Computed values

According to r2SCAN, GaCmO₃ (Pnma, No. 62) has a V_zz(Ga) of 0.85 ×10²¹ V/m², an EFG asymmetry parameter η at the Ga site of 0.89, a magnitude of e²qQ/h at the Ga site of 3.52 MHz and a highest pure quadrupole resonance frequency of gallium of 1.98 MHz. At the r2SCAN level, Sc₃RhAg (Cmcm, No. 63) shows a V_zz(Rh) of -0.92 ×10²¹ V/m², an EFG asymmetry parameter η at the Rh site of 0.00, a V_zz(Ag) of -2.63 ×10²¹ V/m² and an EFG asymmetry parameter η at the Ag site of 0.00. At the r2SCAN level, Zn₄Be₃Si₃O₁₂S (P4̄3n, No. 218) shows a V_zz(Zn) of -1.77 ×10²¹ V/m², an EFG asymmetry parameter η at the Zn site of 0.00, a magnitude of e²qQ/h at the Zn site of 5.23 MHz, a highest pure quadrupole resonance frequency of zinc of 1.57 MHz, a V_zz(Be) of 0.00 ×10²¹ V/m² and a V_zz(Si) of 0.33 ×10²¹ V/m². According to r2SCAN+rVV10, InCrS₃ (Cmc2₁, No. 36) has a V_zz(In) of 12.9 ×10²¹ V/m², an EFG asymmetry parameter η at the In site of 0.74, a magnitude of e²qQ/h at the In site of 240 MHz, a highest pure quadrupole resonance frequency of indium of 38.2 MHz, a V_zz(Cr) of 0.92 ×10²¹ V/m² and an EFG asymmetry parameter η at the Cr site of 0.56. At the r2SCAN level, CaWN₃ (C2/m, No. 12) shows a V_zz(Ca) of 3.78 ×10²¹ V/m², an EFG asymmetry parameter η at the Ca site of 0.58, a magnitude of e²qQ/h at the Ca site of 3.73 MHz, a highest pure quadrupole resonance frequency of calcium of 0.770 MHz, a V_zz(W) of 14.6 ×10²¹ V/m² and an EFG asymmetry parameter η at the W site of 0.65. According to r2SCAN+rVV10, C₁₀H₁₀BCl₃CuF₄N₂S₂ (P1̄, No. 2) has a V_zz(Cu) of -12.5 ×10²¹ V/m², an EFG asymmetry parameter η at the Cu site of 0.14, a magnitude of e²qQ/h at the Cu site of 66.3 MHz, a highest pure quadrupole resonance frequency of copper of 33.3 MHz, a V_zz(B) of 0.27 ×10²¹ V/m² and an EFG asymmetry parameter η at the B site of 0.48. According to r2SCAN, Pd2Zn (P-3m1) has a V_zz(Zn) of 1.18 ×10²¹ V/m², an EFG asymmetry parameter η at the Zn site of 0.00, a magnitude of e²qQ/h at the Zn site of 3.49 MHz and a highest pure quadrupole resonance frequency of zinc of 1.05 MHz. At the r2SCAN level, MgTi₂Rh₅B₂ (P4/mbm, No. 127) shows a V_zz(Mg) of 0.05 ×10²¹ V/m², an EFG asymmetry parameter η at the Mg site of 0.00, a magnitude of e²qQ/h at the Mg site of 0.232 MHz, a highest pure quadrupole resonance frequency of magnesium of 0.070 MHz, a V_zz(Ti) of 1.92 ×10²¹ V/m² and an EFG asymmetry parameter η at the Ti site of 0.63. According to r2SCAN, ErScS₃ (Pnma, No. 62) has a V_zz(Sc) of -1.59 ×10²¹ V/m², an EFG asymmetry parameter η at the Sc site of 0.37, a magnitude of e²qQ/h at the Sc site of 8.44 MHz and a highest pure quadrupole resonance frequency of scandium of 1.78 MHz. According to r2SCAN, InSn₄ (Cmmm, No. 65) has a V_zz(In) of -6.42 ×10²¹ V/m², an EFG asymmetry parameter η at the In site of 0.04, a magnitude of e²qQ/h at the In site of 120 MHz and a highest pure quadrupole resonance frequency of indium of 20.0 MHz. According to r2SCAN+rVV10, Sr₆Ag₂NS (P2₁/c, No. 14) has a V_zz(Ag) of -4.13 ×10²¹ V/m², an EFG asymmetry parameter η at the Ag site of 0.55, a V_zz(N) of -0.47 ×10²¹ V/m², an EFG asymmetry parameter η at the N site of 0.60, a magnitude of e²qQ/h at the N site of 0.234 MHz and a highest pure quadrupole resonance frequency of nitrogen of 0.211 MHz. At the r2SCAN+rVV10 level, RbLi₂As (Pmmn, No. 59) shows a V_zz(Rb) of -3.41 ×10²¹ V/m², an EFG asymmetry parameter η at the Rb site of 0.41, a magnitude of e²qQ/h at the Rb site of 11.0 MHz, a highest pure quadrupole resonance frequency of rubidium of 5.65 MHz, a V_zz(Li) of 0.31 ×10²¹ V/m² and an EFG asymmetry parameter η at the Li site of 0.01. At the r2SCAN level, YbCu₄Al₈ (I4/mmm, No. 139) shows a V_zz(Cu) of -2.25 ×10²¹ V/m², an EFG asymmetry parameter η at the Cu site of 0.70, a magnitude of e²qQ/h at the Cu site of 12.0 MHz and a highest pure quadrupole resonance frequency of copper of 6.46 MHz. At the r2SCAN+rVV10 level, Na3In3GeI8 (R-3m) shows a V_zz(Na) of 0.133 ×10²¹ V/m², an EFG asymmetry parameter η at the Na site of 0.63, a magnitude of e²qQ/h at the Na site of 0.335 MHz, a highest pure quadrupole resonance frequency of sodium of 0.178 MHz, a V_zz(In) of -1.91 ×10²¹ V/m² and an EFG asymmetry parameter η at the In site of 0.66. According to r2SCAN+rVV10, GdHIF (R3̄m, No. 166) has a V_zz(Gd) of 2.55 ×10²¹ V/m², an EFG asymmetry parameter η at the Gd site of 0.01, a magnitude of e²qQ/h at the Gd site of 78.2 MHz, a highest pure quadrupole resonance frequency of gadolinium of 39.1 MHz, a V_zz(H) of -0.45 ×10²¹ V/m² and an EFG asymmetry parameter η at the H site of 0.00. At the r2SCAN+U level, Sr3Cr2NbO9 (P-3m1) shows a V_zz(Cr) of -4.36 ×10²¹ V/m², an EFG asymmetry parameter η at the Cr site of 0.28, a magnitude of e²qQ/h at the Cr site of 15.8 MHz, a highest pure quadrupole resonance frequency of chromium of 8.01 MHz, a V_zz(Nb) of -1.06 ×10²¹ V/m² and an EFG asymmetry parameter η at the Nb site of 0.28.